Within r2SCAN, quaternary Heusler MnFeCoGa (F-43m) is found to have a mean atomic volume of 12.1 Å³/atom.
Within r²SCAN+rVV10, WMoSeS3 (P-6m2) is found to have a mean atomic volume of 18.7 Å³/atom.
Within r2SCAN, hexagonal Zr3Ir2Au3 (P-62m) is found to have a mean atomic volume of 18.6 Å³/atom.
Within r2SCAN, monoclinic AuNpO5 (C2/m) is found to have a mean atomic volume of 15.8 Å³/atom.
Hf2FeZn (P4/mmm) was studied in r2SCAN, where its mean atomic volume equals 16.9 Å³/atom.
tetragonal Fe4IrGa (P4/mmm) was studied in r2SCAN, where its mean atomic volume equals 12.6 Å³/atom.
rhombohedral Hf4Co3Ni (R-3m) was studied in r2SCAN, where its mean atomic volume equals 15.9 Å³/atom.
triclinic Rh13Al2 (P-1) was studied in r2SCAN, where its mean atomic volume equals 13.7 Å³/atom.